{"compound": "Cd2Mn3Te5", "space_group": "Cm", "method": "WC", "remark": "not the ground state", "largest local spin magnetic moment μ_spin [Bohr magnetons]": 4.737}
{"compound": "(0 0 1)-oriented PdNiSi2 surface", "space_group": "P21/m", "system": "slab thickness = 5.8 Å", "method": "r²SCAN", "remark": "doubtful: it includes the strain energy of another functional's geometry", "surface energy σ [J m⁻²]": 1.79}
{"compound": "SnSiC2", "space_group": "P3m1", "system": "Pb incorporated on the Sn sublattice (PbSn) (site 2 of 3), sublattice concentration 1/9", "method": "RPBE", "calculated maximum gap around the Fermi energy [eV]": 1.229, "calculated energy gap between occupied and unoccupied states [eV]": 1.229}
{"compound": "Na2CdSnTe4", "space_group": "I-42m", "method": "PET-OMAD-S (machine-learned potential)", "single-crystal elastic constant C44 [GPa]": 9.60, "ν_VRH": 0.330}